Simulation summary

| Crystal | Space group | System | Functional | Calculated bandgap [eV] |
|---|---|---|---|---|
| KScHf<sub>2</sub>O<sub>6</sub> | Amm2 | constrained to the KScTi<sub>2</sub>O<sub>6</sub> lattice | r2SCAN0 | 6.48 |